Calculated properties

[SevenNet-l3i5 (machine-learned potential)] PtIn2 in Fm-3m, sheared by +4.5% between the [110] and [001] axes: elastic strain energy = 2.559 meV atom⁻¹, shear stress τ = 0.798 GPa
[LDA] Nb4InB2P in P-6m2: mean atomic volume = 15 Å³/atom
[HSE06] HfSi5C6 in R3, +1.5% biaxial strain in the (0001) plane: calculated VBM–CBM gap = 2.2 eV
[r2SCAN+D3(BJ)] WPtMo2S8 in P-6m2: mean atomic volume = 18 Å³/atom